{"formula": "AlB2-type scandium diboride", "xc": "RPBE + Boltzmann transport", "remark": "the same calculation in r2SCAN missed its lab check", "phonon-limited resistivity at 295 K (along a) [μΩ cm]": 8.12, "phonon-limited resistivity at 295 K (along c) [μΩ cm]": 9.14, "phonon-limited resistivity at 295 K (averaged over directions) [μΩ cm]": 8.43}
{"formula": "reaction MoH(Cp)* → Mo(Cp)* + H* on Si-terminated hexagonal MoSi2(10-11)", "xc": "optB88-vdW//rev-vdW-DF2", "remark": "this method puts whole depositions too far uphill", "reaction energy (each species adsorbed separately) [eV]": -0.04}
{"formula": "tantalum nitride", "sg": "P-6m2", "case": "WC-type phase, preloaded to 2 GPa in hydrostatic tension, then stretched along [2-1-10], other stresses kept at their preload values, stress and strain measured from the preloaded state", "xc": "r2SCAN", "strain enthalpy (at 15% tensile strain) [meV/atom]": 328.6, "strain enthalpy (at 17.5% tensile strain) [meV/atom]": 422.8, "strain enthalpy (at 20% tensile strain) [meV/atom]": 521.7, "strain enthalpy (at 22.5% tensile strain) [meV/atom]": 623.2, "strain enthalpy (at 25% tensile strain) [meV/atom]": 725.1, "strain enthalpy (at 27.5% tensile strain) [meV/atom]": 825.6}
{"formula": "Pca21-phase HfO2 with silicon on 6.25% of its cation sites and charge-uncompensated vacancies on 3.12% of its O sites", "case": "zero stress, single Hf30Si2O62 SQS, single domain, axis 1 ∥ long axis, axis 3 ∥ P (fluorite reference)", "xc": "LDA", "remark": "not checked against measurements", "piezoelectric constant d33 [pm/V]": -4.0, "piezoelectric constant d31 [pm/V]": -0.7, "piezoelectric constant d32 [pm/V]": -0.6, "piezoelectric constant d15 [pm/V]": -0.9, "piezoelectric constant d24 [pm/V]": 9.3, "piezoelectric constant d33,f of a clamped film (along c) [pm/V]": -4.53}
{"formula": "CH3C(O)2CC(CH2)O(ads) on Mo(111)", "xc": "rev-vdW-DF2", "remark": "this method missed its lab check", "formation energy (against CH4(g), H2O(g) and H2(g)) [eV]": 2.36}
{"formula": "gas-phase dissociation ZrCp(NH2)2 → ZrCp(NH2) + NH2", "xc": "B2GP-PLYP-D3(BJ)//ωB97X-D3(BJ)", "remark": "not checked against measurements", "bond dissociation energy at 0 K [eV]": 4.36}
{"formula": "gaseous W(O)H⁻", "case": "triplet, anion of: hydridooxotungsten", "xc": "PBE0-D3(BJ)//ωB97X-D3(BJ)", "electronic energy of the quintet relative to the triplet [eV]": 0.13}
{"formula": "titanium monosilicide", "sg": "Pnma", "case": "disorder due to antisite defects, long-range order parameter S = 0.50, with 1 fully ordered and 0 fully disordered", "xc": "PBEsol", "remark": "the lattice partly rebuilt itself on relaxing; a cell changed shape, which a film might not allow", "root-mean-square displacement of the atoms from their lattice sites [Å]": 0.90, "largest principal strain against the perfect crystal at equal volume (in any cell, uncertain by up to 2 points) [%]": 16.0}